According to G0W0@ωB97X-D3(BJ)//ωB97X-D3(BJ), gaseous BCl2(dmae) (name: dichloro(2-dimethylaminoethoxy)borane) has a negative of the energy of occupied level 7 relative to vacuum, counted from the highest, degenerate levels grouped of 13.0 eV, a negative of the energy of occupied level 8 relative to vacuum, counted from the highest, degenerate levels grouped of 14.0 eV, a negative of the energy of occupied level 9 relative to vacuum, counted from the highest, degenerate levels grouped of 14.1 eV, a negative of the energy of occupied level 10 relative to vacuum, counted from the highest, degenerate levels grouped of 14.4 eV, a negative of the energy of occupied level 11 relative to vacuum, counted from the highest, degenerate levels grouped of 14.5 eV and a negative of the energy of occupied level 12 relative to vacuum, counted from the highest, degenerate levels grouped of 15.2 eV.